First-principles data

When BHF2 adsorbed on Mo(110) is calculated with RPBE//rev-vdW-DF2 (remark: the same calculation in rev-vdW-DF2 missed its lab check), the adsorption energy E_ads (negative = bound) is -0.53 eV and the formation energy (gas-phase references: HF, BH₃, H₂) is -3.25 eV.
When the gas-phase dissociative ionization e⁻ + Co(CO)(NO)(SMe2) → Co(NO)(SMe2) + CO⁺ + 2 e⁻ is calculated with B2GP-PLYP-D3(BJ)//ωB97X-D3(BJ) (remark: not checked against measurements), the thermodynamic energy threshold E_thr at 0 K is 15.67 eV.
We ran transition-state theory on rev-vdW-DF2//r2SCAN+rVV10 on the reaction B2H6 → B2H6* (in which its B-H bond parts) on a-Si₃N₄ slab terminated by NH₂ (4.3 nm⁻²) and NH (4.3 nm⁻²) (1.16 nm² periodic slab, gas held at 10 Pa) (remark: this method missed its lab check on sticking probabilities; its edge-sharing tetrahedra may be unusually reactive; one patch of a glass that a learned potential made; the slab has a lower form) and found that its Arrhenius activation energy of the reaction from the adsorbed state at 250 °C is 0.09 eV, its base-10 logarithm of the unimolecular rate constant from the adsorbed state in s⁻¹ at 250 °C is 10.7 and its log10 of the forward rate per site in s⁻¹ at 250 °C, ignoring the reverse reaction is 3.1.
When the reaction [C2H3O2]* + Ru(C6H6)(chd) → [C2H3O2]Ru(C6H6)* + chd (Ru(C6H6)(chd) = (benzene)(1,3-cyclohexadiene)ruthenium) at a full inhibitor layer of acetic acid (bound by AcOH → C2H3O2* + ½ H2; 7.6 per nm²) on pristine Ru(0001) (1.57 nm² of surface per supercell) is calculated with rev-vdW-DF2//r2SCAN+rVV10 (remark: not checked against measurements), the E(separated products) − E(separated reactants) is 3.00 eV.
We ran BEEF-vdW on rev-vdW-DF2 geometries on an ordered monolayer of the alkene C12H7F17 (Si-H* + R-CH=CH2 → Si-CH2CH2R*, R = 1H,1H,2H,2H-perfluorodecyl) on hydrogen-terminated silicon (100) 2×1 surface with one hydrogen atom on every dimer atom (remark: not checked against measurements; a small difference, which magnifies errors) and found that its differential reaction energy per molecule from 2.26 to 3.38 molecules/nm² (negative = favorable) is -2.3 eV.
We ran transition-state theory on RPBE with r2SCAN+rVV10's prefactor on a single Ir adatom at an A step (with a square microfacet), with Mg in every second site of its edge, of Ir(111) (remark: the same calculation in r2SCAN+rVV10 missed its lab check on barriers; the adatom is metastable, as it's lower once it enters or rearranges the surface; the added element's arrangement is assumed) and found that its k_hop,down per path (T = 25 °C) is 0.00017 s⁻¹, its k_hop,down per path (T = 100 °C) is 0.30 s⁻¹, its k_hop,down per path (T = 250 °C) is 1500 s⁻¹ and its k_hop,down per path (T = 400 °C) is 170000 s⁻¹.
When a Cl atom (bonded to Mo; accepting 2 H bonds from O; one of 4 alike) of intact adsorbed MoOCl4 on amorphous Al₂O₃ with a surface OH density of 7.2 nm⁻² (θ = 0.90 nm⁻²) is calculated with r2SCAN ΔSCF on r2SCAN+rVV10 geometries (remark: not checked against measurements; one small patch, and a learned potential made the glass; the surface is metastable, as it has a lower form; less sure, as electrons probably drifted into a level that the hole pulls down), the Cl 2p3/2 binding energy shift relative to Cl bonded to Mo in gas-phase MoOCl₄ is -1.61 eV and the final-state relaxation contribution to the Cl 2p3/2 chemical shift from chlorine bonded to molybdenum in the free MoOCl₄ molecule is -0.82 eV.
When N on O's site in amorphous InGaZnO4 (cooled at 270 K/ps) (at an O site originally bonded to Zn at 1.93 Å, In at 2.06 Å, In at 2.13 Å, Fermi level at the conduction band minimum, against ½N2 and ½O2) is calculated with DD-PBE0 (remark: a learned potential made the glass; not checked against measurements, and a related check on crystals missed; a single hole may be bound too weakly; one site in one model), the energy of formation for charge state 0 is 4.65 eV.
We ran transition-state theory on ωB97M-V//r2SCAN+rVV10 on HfCl4 adsorbed on a full inhibitor layer of butylphosphonic acid (bound by BuPO3H2 + OH* → PC4H10O3* + H2O; 3.3 per nm²), less one molecule per cell, on OH-terminated amorphous HfO₂ (6.7 OH nm⁻²) (1.19 nm² of surface per supercell) (remark: not checked against measurements; one patch of a glass that a learned potential made; with estimated vibrations) and found that its activation energy of non-dissociative desorption at 250 °C (Arrhenius) is 2.07 eV, its log10 of the rate coefficient for molecular desorption in s⁻¹ at 150 °C is -6.5, its log10 of the rate coefficient for molecular desorption in s⁻¹ at 250 °C is -1.7 and its log10 of the rate coefficient for molecular desorption in s⁻¹ at 350 °C is 1.5.
We ran r2SCAN+rVV10 on a free-standing (100) film of 4 cation layers cut from tetragonal (P42/nmc) Hf0.5Zr0.5O2 (indexed on a 3.6 × 3.6 × 5.2 Å cell, Hf and Zr in alternate planes, bare) (remark: not checked against measurements; the film left that phase as it relaxed, and what it became depends on the search) and found that its excess stress per surface in the direction of the 5.18 Å cell edge (positive values tensile) is -3.81 N/m, its excess in-plane normal force per unit width per face perpendicular to the 5.18 Å cell edge (positive in tension) is 7.19 N/m and its absolute in-plane excess shear stress per surface parallel to the 5.18 Å cell edge is 0.03 N/m.
When gaseous SiMe2(NiPr2) (name: (diisopropylamido)dimethylsilicon) is calculated with ωB97X-D3(BJ), the distance from the silicon centre to a ligand carbon atom is 1.888 Å, the interatomic distance d(Si-N) is 1.739 Å, the C–Si–C angle is 107 degrees, the smallest C–Si–N bond angle is 109 degrees and the θ_max(C–Si–N) is 112 degrees.
We ran rev-vdW-DF2//r2SCAN+rVV10 on the reaction Hf(NEtMe)4 → C12H31HfN4* + H* (by C-H scission; Hf(NEtMe)4 = tetrakis(ethylmethylamido)hafnium) at a full inhibitor layer of butanethiol (bound by BuSH → C4H9* + S* + ½ H2; 2.7 per nm²), less one molecule per cell, on pristine W(110) (1.48 nm² of surface per supercell) (remark: not checked against measurements; a product has no bond to the surface, and might desorb) and found that its energy of the adsorbed products relative to the separated reactants is -0.72 eV.
When an adlayer of N(CH3)2 on Mo/Si-terminated tetragonal MoSi2(110) (1.25 nm² cell) is calculated with rev-vdW-DF2, the surface work function at 5.6 adsorbates/nm² is 3.38 eV and the Bader net charge per adsorbed species (mean) at 5.6/nm² is -0.44 e.
We ran r2SCAN+rVV10 on perovskite SrGeO3 (stress-free, space group Pm-3m) (remark: not checked against measurements; its symmetry isn't settled) and found that its average bond length dav of Sr is 2.685 Å, its smallest nearest-neighbor distance around Sr is 2.685 Å, its effective number of neighbours coordinating strontium is 12.0, its max. Sr displacement from ideal site is 0.00 Å, its average bond length dav of Ge is 1.899 Å and its smallest nearest-neighbor distance around Ge is 1.899 Å.
When an isolated system of one neutral nickel atom and one neutral hafnium atom (most stable electronic state found, E = 0 for the dissociated atoms) is calculated with scalar-relativistic MP2 (remark: not checked against measurements; less sure, as one determinant describes the pair poorly), the interaction energy ΔE_int at 0.9 Å is 217.3 eV.
We ran HSE06//r2SCAN+rVV10 on hydroxylated wurtzite ZnO(0001), with 5.6 bridging OH per nm², after replacing 1.8 OH per nm² by F (1.08 nm² cell) (remark: the polar slab has an unscreened field) and found that its shift of the vacuum level from the unmodified surface, relative to the potential deep in the slab is 0.85 eV.